Simulation summary

[rev-vdW-DF2] hexagonal Pb3Zr5Te in #193, neutral V_Zr (7-fold site), cell size N_atoms = 36: DOS within ~0.4 eV of E_F = 0.570 states/eV per atom
[AM05] hexagonal CuNbMg14 in #187, neutral V_Mg (next to 2 Cu and 10 Mg), cell size N_atoms = 48: DOS within ~0.4 eV of E_F = 0.453 states/eV per atom
[optB88-vdW] Ag2CuSn in P4/mmm, neutral Cu vacancy, 32-atom cell: DOS within ~0.4 eV of E_F = 0.307 states/eV per atom
[PBEsol] MgIn2VO6 in R3: DOS within ~0.4 eV of E_F = 0.347 states/eV per atom, spin polarisation in the vicinity of the Fermi level = 97.37 %, maximum spin magnetic moment on a single atom = 0.819 μB
[HSE06] monoclinic Co3PdSiGe3 in #8, Pt_Pd, site fraction 1/4: DOS within ~0.4 eV of E_F = 0.282 states/eV per atom
[LDA] tetragonal SnTiLaO6 in #82: DOS within ~0.4 eV of E_F = 0.623 states/eV per atom
[SOGGA11] hexagonal MnHf2O3 in #190: DOS within ~0.4 eV of E_F = 0.319 states/eV per atom, maximum spin magnetic moment on a single atom = 3.619 μB, HfO–MnO mixing energy (P-62m endmembers as reference) = -48.08 meV/atom
[r²SCAN+SOC] rhombohedral V2Zr3C5 in #166: DOS within ~0.4 eV of E_F = 0.351 states/eV per atom
[r²SCAN+rVV10] monoclinic Ti2SiWC4 in #8: DOS within ~0.4 eV of E_F = 0.281 states/eV per atom
[HISS] orthorhombic RhNbP in #62, neutral V_Nb, cell size N_atoms = 24: DOS within ~0.4 eV of E_F = 0.322 states/eV per atom
[HISS] hexagonal InZr4SiC2 in #187, neutral Si_In, cell size N_atoms = 32: DOS within ~0.4 eV of E_F = 0.283 states/eV per atom
[HSE06] rhombohedral Sn3Cu2Au in #167, neutral V_Sn, cell size N_atoms = 24: DOS within ~0.4 eV of E_F = 0.307 states/eV per atom